Simulation summary

compound & case & method & remark & result \\
\hline
step HCOOH* → HCO* + OH* on the (10-15) surface of ruthenium precovered with 1.8 PhEt per nm² & 1.69 nm² cell, PhEt: ethylbenzene & optB88-vdW//rev-vdW-DF2 & the same calculation in rev-vdW-DF2 missed its lab check on clean surfaces' barriers; an adsorbed state may be short-lived & activation barrier from the adsorbed reactant 0.23 eV \\
I transfer from adsorbed SiI2N(C(CH3)(NCH(CH3)2))(CH(CH3)2) to the Co/Si-terminated CoSi2(110) surface (forming SiIN(C(CH3)(NCH(CH3)2))(CH(CH3)2)* and I*) & - & optB88-vdW//rev-vdW-DF2 & the same calculation in rev-vdW-DF2 missed its lab check; the saddle has no imaginary mode on a rigid slab & activation barrier from the adsorbed reactant 0.25 eV \\
step Al(C2H5)Cl2* → AlCl2* + C2H5* on the θ phase of CuAl2, (101) facet, Al/Cu-terminated & - & rev-vdW-DF2 & this method missed its lab check & activation barrier from the adsorbed reactant 0.81 eV; energy of the transition state relative to the gas-phase reactant -0.69 eV \\
reaction Ir(C2H4)2(acac)* → Ir(C2H4)(acac)* + C2H4* on Ir(111) precovered with 5.6 NH per nm² & 1.61 nm² cell, acac: acetylacetonate & rev-vdW-DF2 & this method missed its lab check on clean surfaces' barriers; the layer has a lower arrangement that the search missed; the layer rearranges into a higher form than its reference, and a lower one may exist; the search may have missed a lower arrangement of the layer & activation barrier from the adsorbed reactant 1.05 eV \\
dissociation of adsorbed MoOI2 into adsorbed MoOI and I on Mo/Si-terminated tetragonal MoSi2(110) & - & r2SCAN+rVV10//rev-vdW-DF2 & the same calculation in rev-vdW-DF2 missed its lab check; the saddle has no imaginary mode on a rigid slab & activation barrier from the adsorbed reactant 0.51 eV \\
the reaction Mo((CH3)3CN)2(N(CH3)2)2* → Mo((CH3)3CN)2(CH3NCH2)(N(CH3)2)* + H* on Mo(321) precovered with 5.4 CO per nm² & 1.67 nm² cell & optB88-vdW//rev-vdW-DF2 & the same calculation in rev-vdW-DF2 missed its lab check on clean surfaces' barriers; the barrier may be far too high, as the path may not begin at the reactant's lowest pose & activation barrier from the adsorbed reactant 1.01 eV; energy of the transition state relative to the gas-phase reactant -2.51 eV \\
reaction Ti(CH3)2Cp2* → Ti(CH2)(CH3)Cp2* + H* on Si-terminated C54-TiSi2(111) precovered with 8.8 Cl per nm² & surface cell area 1.82 nm² & RPBE//rev-vdW-DF2 & the surface itself rearranges; the layer rearranges into a lower form than its reference; the barrier may be far too high, as the path may not begin at the reactant's lowest pose; counts from the reactant's rearranged layer; the top may be too high, as its layer is in a higher form than the reactant's; may include a further rebuilding of the surface; only an estimate, as no saddle converged; the reactant is unbound in this method, so this means little & activation barrier from the adsorbed reactant 3.21 eV \\
decomposition of CH3CH2I* into CH3CHI* and H* over Rh(111) with MeCp preadsorbed at 1.9 × 10¹⁴ cm⁻² & surface cell area 1.57 nm² & rev-vdW-DF2 & this method missed its lab check on clean surfaces' barriers; only an estimate, as no saddle converged; further bonds break past the saddle; the top lies below the separated reactants or products & activation barrier from the adsorbed reactant 0.37 eV \\
reaction SiH3CH3* → CH3* + SiH3* on Si-terminated NbSi2(10-12) whose surface already holds 3.9 N(CH3)2 per nm² & surface cell area 1.53 nm² & rev-vdW-DF2 & this method missed its lab check on clean surfaces' barriers; an adsorbed state may be short-lived; the surface itself rearranges; the layer rearranges into a higher form than its reference, and a lower one may exist & activation barrier from the adsorbed reactant 2.04 eV \\
reaction AlH3(N(CH3)3)* → AlH3* + N(CH3)3* on Al/Cu-terminated η2-CuAl(001) (axes b < c < a) & - & optB88-vdW//rev-vdW-DF2 & the same calculation in rev-vdW-DF2 missed its lab check; the saddle has no imaginary mode on a rigid slab & activation barrier from the adsorbed reactant 1.37 eV; energy of the transition state relative to the gas-phase reactant -0.80 eV \\
SiH2Cl2(ads) → SiH2Cl(ads) + Cl(ads) over Si-precovered (14.4 per nm²) Ru/Si-terminated RuSi(110) of the CsCl type & surface cell area 0.97 nm² & RPBE//rev-vdW-DF2 & the reactant is unbound in this method, so this means little & activation barrier from the adsorbed reactant 1.23 eV \\
reaction RhF5* → RhF4* + F* on Si-terminated MnP-type RhSi(011) (axes b < a < c) precovered with 7.6 F per nm² & surface cell area 1.58 nm² & RPBE//rev-vdW-DF2 & the surface itself rearranges; the layer rearranges into a higher form than its reference, and a lower one may exist; an adsorbed state may be short-lived; the search may have missed a lower arrangement of the layer & activation barrier from the adsorbed reactant 0.09 eV \\
SiH3CH3* → CH3* + SiH3* on tetragonal WSi2(112) (Si-terminated) with 16.9 F/nm² preadsorbed & surface cell area 1.24 nm² & RPBE//rev-vdW-DF2 & the surface itself rearranges; the layer rearranges into a lower form than its reference; the layer has a lower arrangement that the search missed; the barrier may be too high, as the path starts above the reactants' lowest state; counts from the reactant's rearranged layer; the top may be too high, as its layer is in a higher form than the reactant's; may include a further rebuilding of the surface; only an estimate, as no saddle converged; the reactant is unbound in this method, so this means little & activation barrier from the adsorbed reactant 6.79 eV \\
the reaction Ta(CH3OH)(CH3O)(NH2)* → Ta(CH3O)(NH2)* + CH3OH* on N-terminated ε-TaN(10-11) & - & rev-vdW-DF2 & this method missed its lab check & activation barrier from the adsorbed reactant 0.61 eV \\
Al(N(CH3)2)2Cl(ad) → Al(N(CH3)2)2(ad) + Cl(ad) on Ni2Al3(10-11) (Al-terminated) & - & rev-vdW-DF2 & this method missed its lab check & activation barrier from the adsorbed reactant 1.02 eV; energy of the transition state relative to the gas-phase reactant -2.36 eV \\
reaction Ni(iPr-amd)2* → Ni(iPr-amd)* + iPr-amd* on Ni/Si-terminated NiSi(111) precovered with 3.9 CH3 per nm² & 1.54 nm² cell, iPr-amd: N,N'-diisopropylacetamidinate & RPBE//rev-vdW-DF2 & an adsorbed state may be short-lived; the surface itself rearranges; the layer rearranges into a higher form than its reference, and a lower one may exist; a lower path may have been missed; the reactant is unbound in this method, so this means little & activation barrier from the adsorbed reactant 2.48 eV \\
reaction CO* → C* + O* on Ni-terminated δ-Ni2Si(100) (axes b < a < c) precovered with 5.7 CO per nm² & surface cell area 1.05 nm² & optB88-vdW//rev-vdW-DF2 & the same calculation in rev-vdW-DF2 missed its lab check on clean surfaces' barriers & activation barrier from the adsorbed reactant 2.15 eV; reverse activation barrier from the separately adsorbed products 0.65 eV; energy of the transition state relative to the gas-phase reactant 0.66 eV; energy of the transition state less that on the clean surface, both relative to the gas 0.22 eV \\
the reaction SiClI2* → SiI2* + Cl* on Sc/Si-terminated ScSi(010) (axes c < a < b) & - & RPBE//rev-vdW-DF2 & a reactant or product has no intact minimum; further bonds break past the saddle & activation barrier from the adsorbed reactant 0.49 eV \\
the reaction cyclo[C(CH)CCCHCH]* → CHCCHCHCC* on Al-terminated D023-ZrAl3(110) & - & optB88-vdW//rev-vdW-DF2 & the same calculation in rev-vdW-DF2 missed its lab check & activation barrier from the adsorbed reactant 1.59 eV \\
dissociation of adsorbed SiH4 into SiH3* and H* on Si-terminated Mo3Si(110) bearing 3.7 N(CH3)2 per nm² & surface cell area 1.35 nm² & rev-vdW-DF2 & this method missed its lab check on clean surfaces' barriers; the layer rearranges into a higher form than its reference, and a lower one may exist; the search may have missed a lower arrangement of the layer & activation barrier from the adsorbed reactant 0.35 eV; reverse activation barrier from the separately adsorbed products 0.05 eV; energy of the transition state relative to the gas-phase reactant -0.68 eV; energy of the transition state less that on the clean surface, both relative to the gas 0.52 eV \\
SiH3F* → SiH3* + F* on Si-terminated HfSi(210) (b < c < a) & - & RPBE//rev-vdW-DF2 & - & activation barrier from the adsorbed reactant 0.65 eV; energy of the transition state relative to the gas-phase reactant -0.12 eV \\
reaction Ni(CH2CHCH2)(Cp)* → Ni(CH2CCH2)(Cp)* + H* on Si-terminated NiSi2(111) precovered with 5.2 H per nm² & surface cell area 1.15 nm² & optB88-vdW//rev-vdW-DF2 & the same calculation in rev-vdW-DF2 missed its lab check on clean surfaces' barriers; the saddle is mainly another motion than the bond's breaking & activation barrier from the adsorbed reactant 1.33 eV; energy of the transition state relative to the gas-phase reactant -0.33 eV \\
bond scission of adsorbed Mo(CO)5 that gives Mo(CO)4* and CO* on the Si-terminated (110) surface of Mo5Si3 & - & optB88-vdW//rev-vdW-DF2 & the same calculation in rev-vdW-DF2 missed its lab check; a ligand is bound by another atom than usual & activation barrier from the adsorbed reactant 0.69 eV \\
the reaction Si3H8* → SiH3SiH2* + SiH3* on Si-terminated PtSi(011) (axes b < a < c) precovered with 3.8 CH2CHCH2 per nm² & 1.58 nm² cell & r2SCAN+rVV10//rev-vdW-DF2 & the same calculation in rev-vdW-DF2 missed its lab check on clean surfaces' barriers; the layer rearranges into a higher form than its reference, and a lower one may exist; a lower path, on which other bonds change too, may exist & activation barrier from the adsorbed reactant 2.45 eV; reverse activation barrier from the separately adsorbed products 3.25 eV; energy of the transition state relative to the gas-phase reactant 1.96 eV \\